rev-vdW-DF2 gives a neutral Te vacancy (4-fold site) in a sheet of LaTe3 (32-atom cell, Te-rich) (remark: doubtful: it includes the strain energy of another functional's geometry) an E_f of 0.98 eV.
DFT (PBEsol) predicts that W_Zr (site 2 of 2) in zirconium tantalum carbide (Zr3Ta2C5) [C2/m] (1 in 9) has a D(E) averaged from about 0.4 eV below to about 0.4 eV above E_F of 0.270 states/eV per atom.
PBE+D3 predicts that the (100) surface of orthorhombic MgSiN2 [Pna21] (5.3 Å film) has a valence band maximum below the vacuum level of 4.67 eV.
PET-OMAD-S (machine-learned potential) gives the (010) surface of FeNiB2 [Pmc21] (7.8 Å film) a surface energy σ of 2.87 J/m^2.
SevenNet-0 (machine-learned potential) gives SnPb2HgSeTe3 [Pm] a G_Hill of 13.14 GPa, an aggregate Young's modulus Y (VRH) of 32.91 GPa, a highest zone-center phonon frequency of the computed cell of 123.1 cm^-1 and an E_mix (ref. Pb3HgSeTe3 and Sn3HgSeTe3, both Amm2) of 2.386 meV/atom.
PBE+U predicts that lead hafnium titanium oxide (Pb3Hf2TiO9) [P3m1] has a CBM effective mass of 0.32 m0.
r2SCAN+rVV10 predicts that the (11-20) facet of hafnium zirconium nitride (Hf2Zr2N3) [R3m] (8.0 Å film) has a vacuum work function of 3.52 eV.
HSE06@PBE gives CuAu-type InGaP2 a calculated band gap of 1.74 eV. In the lab, Ga0.5In0.5P (alloy, F-43m) shows a band gap of 1.98 eV.
PBE+D3 gives the (010) facet of Al2PAs [Cm] (4.0 Å film) (remark: doubtful: it includes the strain energy of another functional's geometry) a surface energy σ of 0.84 J/m^2.
MACE-MPA-0 (machine-learned potential) gives Mg2Co intermetallic [P6222] a G_Hill of 24.22 GPa, an aggregate Young's modulus Y (VRH) of 64.58 GPa, an elastic modulus C11 of 106.2 GPa, an elastic modulus C12 of 51.20 GPa, an elastic modulus C13 of 37.61 GPa and an elastic modulus C33 of 116.0 GPa.
DFT (PBEsol) predicts that CdMgAl3GaO8 [R3m] has a CBM effective mass of 0.31 m0.
DFT (PBEsol) predicts that Zn_Cd⁰ in magnesium cadmium zinc oxide (Mg4CdZnO6) [P-3m1] (48-atom cell, from the pure elements) has an E_f of -0.59 eV.
r2SCAN meta-GGA predicts that V_S⁰ (5-fold site) in covellite copper(II) sulphide (36-atom cell, S-rich) has an E_f of 3.03 eV.
PBEsol+D3 predicts that the (100) facet of Mg2SnO4 (magnesium orthostannate) [Pbam] (13.0 Å film) has a calculated band gap of 1.60 eV.
revPBE predicts that Cd2Zn2Se3S [Fmm2] (remark: doubtful: it includes the strain energy of another functional's geometry) has an E_mix (ref. CdZnS2 and CdZnSe2, both P-4m2) of 3.898 meV/atom.
DFT (PBE) gives Mg3B2S6 [Pnnm] a unit-cell parameter a of 5.648 angstrom, a lattice constant b of 6.821 angstrom, a lattice parameter c of 10.60 angstrom, a crystal density of 2.333 g/cm3, a nearest-neighbor distance averaged over all atoms of 2.035 angstrom and a mean interatomic distance between boron and its 3 nearest neighbouring atoms of 1.835 angstrom.
r2SCANh predicts that V_In⁰ (next to 1 As and 3 P) in In2PAs [R3m] (28-atom cell) has a calculated width of the largest electronic gap close to E_F of 0.385 eV, a calculated HOMO-LUMO energy gap ΔE_HL of 0.234 eV and a maximum spin magnetic moment on a single atom of 0.193 μB.
DFT (PBEsol) predicts that the (010) surface of InGaN2 [Cm] (8.4 Å film) has a CBM depth below vacuum of 4.74 eV.
PBE0@PBE predicts that the (001) facet of magnesium zinc oxide (Mg3Zn2O5) [Immm] (7.5 Å film) has a valence band maximum below the vacuum level of 5.90 eV.
DFT (PBE) gives Si_Ti⁰ in TiSiC2 [R3m] (28-atom cell, from the pure elements) an E_f of 0.06 eV.
DFT (PBEsol) predicts that Sb4Se3Te3 [C2/m] has a lowest optical phonon frequency at Γ (imaginary shown as negative) of 40.53 cm^-1.
DFT (PBEsol) predicts that Ga3PAs2 [Imm2] has a unit-cell parameter a of 3.950 angstrom, a lattice constant b of 11.85 angstrom, a lattice parameter c of 5.582 angstrom, a crystal density of 4.960 g/cm3, a nearest-neighbor distance averaged over all atoms of 2.388 angstrom and a smallest interatomic separation of 2.356 angstrom.
PBE+D3(BJ) gives Cl_Se (site 6 of 6) in SnPt3S2Se6 [P3m1] (4.17% Cl) (remark: doubtful: it relaxed to a cell whose proportions differ from the given one's by over 8%) a D(E) averaged from about 0.4 eV below to about 0.4 eV above E_F of 0.223 states/eV per atom.
BLYP predicts that WMoGe2Si2 [C2/m] has a D(E) averaged from about 0.2 eV below to about 0.2 eV above E_F of 0.177 states/eV per atom.
r2SCAN meta-GGA gives a film with its surfaces parallel to the (10-10) planes of WN (tungsten mononitride) (about 8 Å thick, with Ta for the outermost W) a vacuum work function of 4.26 eV.
SevenNet-0 (machine-learned potential) gives V_Nb⁰ (site 4 of 4) in Ta2Nb4AsP5 [Cm] (36-atom cell, from the pure elements) an E_f of 1.90 eV.
DFT (PBE) gives the (10-10) facet of GaN (gallium mononitride) (5.5 Å film) (remark: doubtful: it includes the strain energy of another functional's geometry) a surface energy σ of 1.69 J/m^2.
DFT (PBEsol) predicts that Hf_Ti in BaTi2As2O [P4/mmm] (1 in 8) has a unit-cell parameter a of 4.042 angstrom, a lattice parameter c of 7.264 angstrom, a mean dopant–neighbour distance over the 2 closest atoms of 2.071 angstrom and a relative change in volume per atom of 1.801 %.
non-SCC DFTB (tight binding) predicts that the (0001) facet of beta-trisilicon tetranitride [P63/m] (5.9 Å film) has a surface energy σ of 1.60 J/m^2. Experiment gives Si3N4 (phase not stated) a mean surface energy of 1.8 J/m² (powder, clean, not oxidised).
DFT (PBE) predicts that Sc_Hf (6-fold site) in strontium hafnium oxide (Sr2Hf7O16) [R-3] (1 in 7) (remark: doubtful: the moment doesn't fit the electron count, so bands are partly filled on this k-mesh) has a net spin magnetization integrated over the cell of 0.873 μB and a maximum spin magnetic moment on a single atom of 0.083 μB.
PBE+D3(BJ) predicts that an atomically thin sheet of gadolinium yttrium bromide (GdYBr6) [C2] (2 layers) has a calculated band gap of 2.28 eV.
DFT (PBEsol) predicts that K2BiSbO6 [R3] (remark: doubtful: it includes the strain energy of another functional's geometry) has an E_mix (ref. KSbO3 and KBiO3, both R-3) of 1.971 meV/atom.